Calculated properties

Within dielectric-dependent range-separated hybrid r²SCAN, Al substituting for Ga in free-standing monolayer GaS (remark: a charge is only barely stable) is found to have a lowest-energy charge state for a mid-gap Fermi level of 0.00 e, a largest stable q (signed) of 1 e and a most negative thermodynamically stable charge of -1 e.

a vacancy of S beside a vacancy of S in the same plane in free-standing monolayer MoSSe (Janus 2H) was studied in dielectric-dependent range-separated hybrid r²SCAN, where its lowest-energy charge state for a mid-gap Fermi level equals 0.00 e, its largest stable q (signed) equals 1 e and its most negative thermodynamically stable charge equals -1 e.

Within rev-vdW-DF2, a vacancy of Te beside a vacancy of Te across the layer in free-standing monolayer 2H-WTe2 is found to have a lowest-energy charge state for a mid-gap Fermi level of 0.00 e.

Within r²SCAN+rVV10, the F adatom on free-standing monolayer SnS (puckered) is found to have a lowest-energy charge state for a mid-gap Fermi level of -1 e.

Within rev-vdW-DF2, interstitial Si inside the layer in free-standing monolayer 2H-MoSe2 is found to have a lowest-energy charge state for a mid-gap Fermi level of 0.00 e.

Within hybrid DFT (HSE06), Ni substitutional at the Mo site of freestanding single-layer 2H-MoS2 is found to have a lowest-energy charge state for a mid-gap Fermi level of 0.00 e, a largest stable q (signed) of 1 e and a most negative thermodynamically stable charge of -1 e.

Cl adatom on freestanding monolayer 1T-SnSe2 was studied in r²SCAN+rVV10, where its lowest-energy charge state for a mid-gap Fermi level equals 1 e.

Mo substitutional at the S site of freestanding single-layer 2H-WS2 was studied in rev-vdW-DF2, where its lowest-energy charge state for a mid-gap Fermi level equals 0.00 e.

Within r²SCAN+rVV10, Ge substituting for In in free-standing monolayer InSe is found to have a lowest-energy charge state for a mid-gap Fermi level of 1 e.

Within dielectric-dependent range-separated hybrid r²SCAN, freestanding monolayer h-BN with Ge substituted at the B site is found to have a lowest-energy charge state for a mid-gap Fermi level of 0.00 e, a largest stable q (signed) of 1 e and a most negative thermodynamically stable charge of -1 e.

Mo substitutional at the W site of freestanding single-layer 2H-WSe2 was studied in rev-vdW-DF2, where its lowest-energy charge state for a mid-gap Fermi level equals 0.00 e.

Within r²SCAN+rVV10, substitutional P on the Se site in freestanding 1T-PtSe2 monolayer is found to have a lowest-energy charge state for a mid-gap Fermi level of 0.00 e.

Within hybrid DFT (HSE06), S_Se point defect in a free-standing Cairo-pentagonal PdSe2 monolayer is found to have a lowest-energy charge state for a mid-gap Fermi level of 0.00 e and an only stable charge state q of 0.00 e.

Within rev-vdW-DF2, Ni on Mo's site in free-standing monolayer 2H-MoTe2 is found to have a lowest-energy charge state for a mid-gap Fermi level of 0.00 e.

F adatom on free-standing monolayer SnO was studied in rev-vdW-DF2, where its lowest-energy charge state for a mid-gap Fermi level equals -1 e.

Te on S's site in free-standing monolayer 1T-SnS2 was studied in hybrid DFT (HSE06) (remark: a further charge may be stable), where its lowest-energy charge state for a mid-gap Fermi level equals 0.00 e, its largest stable q (signed) equals 2 e and its most negative thermodynamically stable charge equals 0.00 e.

Re on Zr's site in free-standing monolayer 1T-ZrSe2 was studied in hybrid DFT (HSE06) (remark: a charge is only barely stable), where its lowest-energy charge state for a mid-gap Fermi level equals 0.00 e, its largest stable q (signed) equals 0.00 e and its most negative thermodynamically stable charge equals -1 e.

Within dielectric-dependent range-separated hybrid r²SCAN, Ti on an inner site of S in free-standing monolayer TiS3 is found to have a lowest-energy charge state for a mid-gap Fermi level of 1 e, a largest stable q (signed) of 2 e and a most negative thermodynamically stable charge of 0.00 e.

S site substituted by O2 in free-standing 2D 1T-HfS2 was studied in dielectric-dependent range-separated hybrid r²SCAN, where its lowest-energy charge state for a mid-gap Fermi level equals 0.00 e, its largest stable q (signed) equals 2 e and its most negative thermodynamically stable charge equals -2 e.

Within r²SCAN+rVV10, an adatom of W on free-standing monolayer WSi2N4 is found to have a lowest-energy charge state for a mid-gap Fermi level of 0.00 e.

Within dielectric-dependent range-separated hybrid r²SCAN, Si substituting for Mo in free-standing monolayer MoSi2N4 is found to have a lowest-energy charge state for a mid-gap Fermi level of -1 e, a largest stable q (signed) of 1 e and a most negative thermodynamically stable charge of -2 e.

Within r²SCAN+rVV10, K_ad on free-standing ML phosphorene is found to have a lowest-energy charge state for a mid-gap Fermi level of 1 e.